Computed values

When the reaction O-H* + MoOCl4 → O-MoOCl3* + HCl on amorphous HfO$_{2}$ surface with an OH density of 6.7 nm⁻² (surface cell area 1.19 nm²) is calculated with optB88-vdW//r2SCAN+rVV10 (remark: not checked against measurements; one patch of a glass that a learned potential made), the ΔE$_{rxn}$ (separated reactants → separated products) is -1.41 eV.